DFT results

Within r²SCAN, the (110) surface of Ca3Sc2Si3O12 (Ia-3d) (remark: may be polar) is found to have a surface formation energy of 2.27 J m-2. Pb$_{5}$Hg$_{7}$Au$_{2}$Nb$_{2}$S$_{4}$(001) (Pm) was studied in r²SCAN, where its surface formation energy equals 0.06 J m-2. The (111) surface of CsAg7Bi8F32 (Cm) was studied in r²SCAN, where its surface formation energy equals 0.33 J m-2. Mo$_{6}$Mg$_{5}$O$_{15}$(310) (I$\bar{4}$m2) was studied in r²SCAN, where its surface formation energy equals 1.26 J m-2. Mg$_{3}$Si$_{4}$O$_{12}$(001) (Cc) was studied in r2SCAN+rVV10, where its surface formation energy equals 0.12 J m-2. Within r²SCAN, the (101) surface plane of tetragonal barium molybdate(VI) is found to have a surface formation energy of 0.54 J m-2. Within r²SCAN, In$_{7}$AgY$_{8}$O$_{24}$(01$\bar{1}$) (P$\bar{1}$) is found to have a surface formation energy of 1.12 J m-2. Within r²SCAN, GaCu$_{3}$Ca$_{4}$(001) (Pm) is found to have a surface formation energy of 0.76 J m-2. RuRe$_{2}$N(0001) (P$\bar{6}$m2) was studied in r²SCAN, where its surface formation energy equals 1.26 J m-2. The (0001) surface of Co7Ge2 (P-3m1) was studied in r²SCAN, where its surface formation energy equals 1.81 J m-2. Bi$_{2}$Ge$_{2}$S$_{7}$(011) (P1) was studied in r2SCAN+rVV10, where its surface formation energy equals 0.18 J m-2. Cd$_{4}$BH$_{4}$I$_{7}$(0001) (P3m1) was studied in r2SCAN+rVV10, where its surface formation energy equals 0.10 J m-2. Within r2SCAN+rVV10, the (010) surface of LaNbO4 (C2/c) is found to have a surface formation energy of 0.85 J m-2. Within r²SCAN, the (20-21) surface of LiCu3 (P63/mmc) is found to have a surface formation energy of 1.28 J m-2. Within r²SCAN, Ba$_{5}$Ge$_{3}$(102) (I4/mcm) is found to have a surface formation energy of 0.51 J m-2. Within PBEsol, BeCu$_{3}$Mg$_{2}$(10$\bar{1}$0) (P6$_{3}$/mmc) is found to have a surface formation energy of 1.49 J m-2. Pb$_{3}$LiSiSe$_{4}$Br$_{3}$(10$\bar{1}$0) (P6$_{3}$) (another cut) was studied in r²SCAN, where its surface formation energy equals 0.19 J m-2. Al$_{3}$SbTe$_{2}$(11$\bar{2}$3) (P3m1) was studied in r2SCAN+rVV10, where its surface formation energy equals 0.61 J m-2. TiBa$_{3}$O$_{5}$(101) (P4/ncc) was studied in r²SCAN, where its surface formation energy equals 0.66 J m-2. BeMg$_{15}$Si$_{16}$As$_{24}$P$_{8}$(110) (P1) was studied in r²SCAN, where its surface formation energy equals 0.79 J m-2. Ti$_{2}$Zr$_{3}$Si$_{3}$(201) (Pnma) was studied in r²SCAN, where its surface formation energy equals 2.00 J m-2. GaCsSe$_{2}$-mC64(10$\bar{1}$) was studied in r2SCAN+rVV10, where its surface formation energy equals 0.42 J m-2. WCrSr$_{2}$O$_{6}$(112) (I4/m) was studied in r²SCAN, where its surface formation energy equals 1.25 J m-2. Within r²SCAN, CoTi$_{2}$(001) (I4/mmm) is found to have a surface formation energy of 2.22 J m-2.